First-principles data

Compound & Space group & System & Functional & Remark & Result \\
\hline
scandium oxyiodide (ScOI) & #12 & nanosheet, 2 monolayers & rVV10 & - & IP 5.8 eV \\
TiHf2NbO8 & Cmmm & neutral Li interstitial, 24-atom cell & AM05 & - & M_tot per cell 2.98 Bohr magnetons; largest single-site spin moment (m_max) 0.756 Bohr magnetons \\
YRe4Si2 & #136 & (001)-oriented surface, 10.3 Å slab & hybrid DFT (HSE06) & - & theoretical bandgap energy 0.0 eV \\
Mg3Zr2 & #166 & (0001)-oriented surface, 12.9 Å slab & r2SCAN+SOC & - & D(E) averaged from about 0.2 eV below to about 0.2 eV above EF 1.472 states/eV per atom \\
Li2SrAg2P2 & #166 & (10-11)-oriented surface, 7.4 Å slab & DFT-PBEsol & - & electron affinity (EA) 3.2 eV \\
Y5Se5S2 & C2/m & P substituting for S, 1 in 6 & r2SCAN+SOC & doubtful: it includes the strain energy of another functional's geometry & energy of substitution 1.6 eV \\
RhAsTe & P213 & - & DFT (r2SCAN) & - & polycrystalline longitudinal sound velocity 5.327 km/s; transverse elastic wave velocity in the polycrystal 3.150 km/s; θD from elastic constants 383.4 K \\
MnFeSn4 & I422 & (100) surface, 9.7 Å film & HISS & - & theoretical bandgap energy 0.0 eV \\
VPt4 & #87 & (110)-oriented surface, 8.7 Å slab & r2SCAN+SOC & doubtful: it includes the strain energy of another functional's geometry & surface formation energy 2.3 J m⁻² \\
Pd8Al7Ir & #1 & mid pair & DFT (r2SCAN) & doubtful: the average over energy may be far from the value at the Fermi level itself, and can even change the other way & D(E) averaged from about 0.4 eV below to about 0.4 eV above EF 0.370 states/eV per atom \\
Hf5Si3 & #162 & lanthanum replacing hafnium (LaHf) (15-fold site), substituted fraction x = 1/30 & DFT-PBEsol & - & D(E) averaged from about 0.4 eV below to about 0.4 eV above EF 0.498 states/eV per atom \\
Au3ZnSn3 & #148 & (11-20)-oriented surface, 7.9 Å slab & PET-OMAD-S (machine-learned potential) & - & surface formation energy 0.6 J m⁻² \\